Computed values

Formula; Space group; Functional; Bulk modulus [GPa]
Ca5Zn4; #12; r2SCAN; 26
BaPd; Cmcm; r2SCAN; 34
BaCo2Ga6Al3; P6/mmm; r2SCAN; 87
C12H14O16Zn3; #2; r²SCAN+rVV10; 21
YMn2GeC; Cmcm; r2SCAN; 98
Ca2Mg3Au2Ga; #8; r2SCAN; 50
IrTaO4; #109; r2SCAN; 265
Na6Pb3P4S16; #160; r2SCAN; 25
Ca3Be2(HPO4)2(PO4)2·4H2O; P-1; r2SCAN; 57
antarcticite (CaCl2·6H2O); -; r²SCAN+rVV10; 28
ScIrSn; #189; r2SCAN; 134
Sc2Mg2Ag2AuZn; #115; r2SCAN; 85
YRh2GeSi; #107; r2SCAN; 154
BeZnGe2As4; I-42m; r2SCAN; 74
La4Pt3Cu; Pmm2; r2SCAN; 77
Ag3AsO4; #15; r2SCAN; 74